Crystal, Symmetry, System, Functional, Remark, Result
orthorhombic AlLiF4, #66, -, r²SCAN+rVV10, without LO-TO splitting, top optical phonon 699 cm-1
cubic PtMgLi2, #216, -, DFT (PBE), -, energy of formation -0.53 eV/atom
CsCu2Cl3, Cmcm, -, r²SCAN+rVV10, -, "hole mass in the heaviest direction 44.82 mₑ; holes' distance to the next band at their edge 0.12 eV; electrons' least distance to the next band, among the states near their edge 1.56 eV; holes' least distance to the next band, among the states near their edge 0.00 eV; distance from the electrons' edge to the other spin's 0.00 eV; distance from the holes' edge to the other spin's 0.00 eV"
orthorhombic BPN2, #31, "temperature: 300, bands: hse06, carriers: holes, doping: 19", strained cells' stresses (r²SCAN), -, "longitudinal modulus, as AMSET was given it 402 GPa"
LaThTaO6, P-62c, -, DFT (r2SCAN), without LO-TO splitting, top optical phonon 766 cm-1
ThCoP, I41md, -, DFT (PBEsol), -, logarithmic mean energy of the phonons that couple 15.7 meV; London penetration depth without defects 90 nm; coherence length without defects 561 nm; product of λ and the phonons' mean square energy 170 meV²
monoclinic ordered Hg0.5Cd0.5S, #15, -, r²SCAN+rVV10, -, energy above competing phases 21 meV/atom
Re3BeAlSi4, C2, -, DFT (r2SCAN), -, energy of formation -0.40 eV/atom
tetragonal Pt2CaO4, #131, -, "r²SCAN, from the optical spectrum", -, plasma energy of the free electrons 2.99 eV
Na2TiSe3, C2/m, -, hybrid DFT (HSE06), -, calculated least direct gap 1.77 eV
KRh2As2, I4/mmm, -, DFT (r2SCAN), -, energy of formation -0.71 eV/atom
cubic Al7CuPt4, #215, -, DFT (r2SCAN), -, energy of formation -0.84 eV/atom